DFT results

| Crystal | Symmetry | Method | Result |
|---|---|---|---|
| Cu3NbSe3S | R3m | PET-OMat-S (machine-learned potential) | elastic constant C44 27.32 GPa; Poisson's ratio (Hill average) 0.237; longitudinal speed of sound in a polycrystal 3.614 km/s; transverse speed of sound in a polycrystal 2.121 km/s; elastic Debye temperature 247.8 K |
| Co3Pd | P-6m2 | EAM (force field) | elastic constant C44 52.85 GPa; Poisson's ratio (Hill average) 0.355; longitudinal speed of sound in a polycrystal 5.132 km/s; transverse speed of sound in a polycrystal 2.431 km/s; elastic Debye temperature 353.6 K |
| LaYAl2O6 | P-3m1 | SevenNet-0 (machine-learned potential) | elastic constant C44 106.6 GPa |
| Ga4Al2P3Sb3 | P-4m2 | SevenNet-0 (machine-learned potential) | elastic constant C44 23.25 GPa; Poisson's ratio (Hill average) 0.338; Vickers hardness (empirical estimate) 3.145 GPa; longitudinal speed of sound in a polycrystal 4.394 km/s; transverse speed of sound in a polycrystal 2.174 km/s; elastic Debye temperature 249.0 K |
| ordered Ge0.75Si0.25 | P-4m2 | SevenNet-0 (machine-learned potential) | elastic constant C44 24.42 GPa; Poisson's ratio (Hill average) 0.322; Vickers hardness (empirical estimate) 3.577 GPa; longitudinal speed of sound in a polycrystal 4.476 km/s; transverse speed of sound in a polycrystal 2.294 km/s; elastic Debye temperature 270.2 K |
| PdIrSi | P-62m | PET-OMat-S (machine-learned potential) | elastic constant C44 89.34 GPa; Poisson's ratio (Hill average) 0.392; longitudinal speed of sound in a polycrystal 4.701 km/s; transverse speed of sound in a polycrystal 1.981 km/s; elastic Debye temperature 273.8 K |
| GaInAsSb | R3m | MACE-MPA-0 (machine-learned potential) | elastic constant C44 19.08 GPa; Poisson's ratio (Hill average) 0.297; Vickers hardness (empirical estimate) 3.364 GPa; longitudinal speed of sound in a polycrystal 3.810 km/s; transverse speed of sound in a polycrystal 2.046 km/s; elastic Debye temperature 219.5 K |
| InAlNSb | P3m1 | PET-MAD-S 1.6 (machine-learned potential) | elastic constant C44 30.73 GPa; Poisson's ratio (Hill average) 0.312; longitudinal speed of sound in a polycrystal 4.586 km/s; transverse speed of sound in a polycrystal 2.398 km/s; elastic Debye temperature 286.9 K |
| InAl2P2Sb | P3m1 | PET-MAD-S 1.6 (machine-learned potential) | elastic constant C44 24.51 GPa; Poisson's ratio (Hill average) 0.295; Vickers hardness (empirical estimate) 4.559 GPa; longitudinal speed of sound in a polycrystal 5.160 km/s; transverse speed of sound in a polycrystal 2.782 km/s; elastic Debye temperature 316.2 K |
| Cd3BiO8 | R-3m | MACE-MPA-0 (machine-learned potential) | elastic constant C44 17.66 GPa; Poisson's ratio (Hill average) 0.261; longitudinal speed of sound in a polycrystal 2.970 km/s; transverse speed of sound in a polycrystal 1.688 km/s; elastic Debye temperature 210.3 K |
| HfZr3WC5 | R3m | PET-OMAD-S (machine-learned potential) | elastic constant C44 193.6 GPa; Poisson's ratio (Hill average) 0.224; longitudinal speed of sound in a polycrystal 6.973 km/s; transverse speed of sound in a polycrystal 4.159 km/s; elastic Debye temperature 598.6 K |
| InGa3NSb3 | R3m | PET-OMAD-S (machine-learned potential) | elastic constant C44 26.45 GPa; Poisson's ratio (Hill average) 0.347; longitudinal speed of sound in a polycrystal 3.893 km/s; transverse speed of sound in a polycrystal 1.885 km/s; elastic Debye temperature 217.2 K |